Computed values

AuGaS2 (gold gallium sulfide) in I-42d, #122, on the lattice of AgGaS2 by optB88-vdW => theoretical band-gap energy 0.00 eV
BeAl2SiAs4 in I-42m, #121 by hybrid DFT (HSE06) => theoretical band-gap energy 1.84 eV